Calculations on Y on Al's site next to Zr on Al's site in wurtzite AlN (space group P63mc) (charge -1, spin 1, about Cs symmetry, nucleus: Al with 4 N at 1.86 to 1.89 Å, 2.91 Å from the atom with the most spin, mean of 2 alike) with HSE06 hybrid DFT (remark: sensitive to the k-mesh; the isotropic part lacks core polarization) yield a principal ²⁷Al hyperfine value (smallest in size) of 0.95 MHz, a principal ²⁷Al hyperfine value (middle in size) of 1.60 MHz and a principal ²⁷Al hyperfine value (largest in size) of 4.10 MHz.